Computed values

formula & space group & system & theory & remark & average volume per atom [Å³ per atom] \\
\hline
CrAg7 & I4/mmm & - & SevenNet-0 (machine-learned potential) & not the ground state & 18.0 \\
Sc2GeSe4 & P1 & P1 order with 61% unlike pairs & r2SCAN & - & 24.3 \\
orthorhombic MoRuCo & Amm2, orthorhombic & biaxial ε_∥ = -1%, (001) plane & PBEsol & - & 12.7 \\
Cr4TiC5 & R-3m & - & PBEsol & - & 8.6 \\